Calculated properties

fluorinated m-HfO₂(001) (7.6 bridging F nm⁻²), further modified with 0.9 nm⁻² of O each replaced by 2 F, recoil ejection of HfF from the surface, single-trajectory MD, 16.03 eV recoil of the whole HfF group along the outward surface normal, 3 Hf-O and 3 Hf-F bonds to the surface, Hf 1.70 Å below the highest atom, 1.06 nm² cell, 0 K, departing fragment including ligands taken along by the kicked atoms and excluding any that broke off by r2SCAN molecular dynamics (remark: may be off, as the trajectory didn't conserve energy well) → height gained by the departing fragment at t = 14.47 fs 0.56 Å, height gained by the departing fragment at t = 26.7 fs 1.01 Å, height gained by the departing fragment at t = 41.57 fs 1.50 Å, height gained by the departing fragment at t = 59 fs 2.00 Å, height gained by the departing fragment at t = 82.78 fs 2.55 Å, height gained by the departing fragment at t = 107.59 fs 3.01 Å